DFT results

* rhombohedral AlBiO3: HSE06@PBE calculated band gap 4.20 eV
* thortveitite-type magnesium pyroarsenate: DFT-PBE calculated band gap 3.05 eV